Simulation summary

zinc-blende GeSi (F-43m), V on Ge's site, ordered model, charge -1, 2 unpaired electrons
functional: DFT (PBEsol)
remark: from a small supercell, whose images affect the defect strongly
isotropic on-site force constant of V: 12.0 eV/Å²